First-principles data

compound & case & method & remark & result \\
\hline
tetragonal (P42/nmc) Hf0.5Zr0.5O2 with Sm on 6.25% of the cation sites and compensating vacancies on 1.56% of the O sites & stress-free, one quasi-random Hf15Zr15Sm2O63 cell & DFT-HSE06 & not checked against measurements; the tetragonal cell is distorted, and is tetragonal only on average; 4f levels left out & calculated band gap (counting any defect levels) 5.7 eV \\
manganese-doped tetragonal HfO2 (space group P42/nmc) with Mn on 6.25% of its cation sites and compensating vacancies on 3.12% of its O sites & fully relaxed, single Hf30Mn2O62 SQS & HSE06 on r2SCAN+rVV10 geometries & not checked against measurements; the tetragonal cell is distorted, and is tetragonal only on average & calculated band gap (counting any defect levels) 4.7 eV \\
Dy-doped layered hexagonal AlN (4.17% of cation sites, layers held flat) & fully relaxed, single Al46Dy2N48 SQS & HSE06 on r2SCAN+rVV10 geometries & this method missed its lab check; 4f levels left out & calculated band gap (counting any defect levels) 4.4 eV \\
(La, Na) co-doped Ruddlesden-Popper Sr3Ti2O7 (1 La and 1 Na on Sr sites per 2 formula units) & energetically preferred among sampled configurations, mechanically free, P1 structure & DD-PBE0 on r2SCAN+rVV10 geometries & not checked against measurements & calculated band gap 3.8 eV \\
8-formula-unit anatase TiO2 cell containing 2 Bi_Ti and 1 oxygen vacancy (V_O) & most stable configuration found, cell and ions fully relaxed, P-1 symmetry & DFT-PBEsol & not checked against measurements; the anatase cell is probably only metastable & calculated band gap 2.3 eV \\
the 180° domain wall on (110) in tetragonal PbTiO3 & at +1% biaxial strain across the polar axis & r2SCAN+rVV10 & not checked against measurements & calculated band gap (of a single domain, on the supercell's k-mesh) 2.0 eV; calculated band gap (with the walls, on the supercell's k-mesh) 2.1 eV; valence band edge relative to a single domain's -0.04 eV; conduction band edge relative to a single domain's 0.01 eV \\
polar orthorhombic (Pca21) Hf0.5Zr0.5O2 & (111) film at 0% biaxial strain, one quasi-random Hf16Zr16O64 cell, uniform polarization reversal through the tetragonal structure & HSE06 on r2SCAN+rVV10 geometries & - & calculated band gap (at the transition state) 6.0 eV \\
magnesium-doped tetragonal HfO2 (space group P42/nmc) with Mg on 3.12% of its cation sites and compensating vacancies on 1.56% of its O sites & in-plane lattice fixed to the polar phase's (111) plane at -1% biaxial strain, most stable orientation of this phase, one Hf31MgO63 special quasirandom structure & DFT-r2SCAN & not checked against measurements; the tetragonal cell is distorted, and is tetragonal only on average & calculated band gap (counting any defect levels) 4.9 eV \\